| Crystal | Case | Method | Remark | Initial-state Zn 1s binding-energy shift (relative to its element's mean in the defect-free film) [eV] | Initial-state Zn 1s binding-energy shift (relative to the same atom without the defect) [eV] |
|---|---|---|---|---|---|
| amorphous InGaZnO4 | Zn atom (bonded to 4 O; 2.34 Å from the defect) at an O vacancy holding one H (charge -1; as H on metal; the missing O was bonded to 1 In and 2 Ga; nearest metals Ga at 1.5 Å, Zn at 1.6 Å, Zn at 2.3 Å, Ga at 2.5 Å and Ga at 3.0 Å) | r2SCAN meta-GGA | not checked against measurements; a learned potential made the glass; metals trap two of the electrons, and in HSE06 such forms are almost never as stable as charge +1; without the cell's charged background, about 0.2 eV higher per unit of positive charge; with the core hole its sign may differ | 0.65 | 0.27 |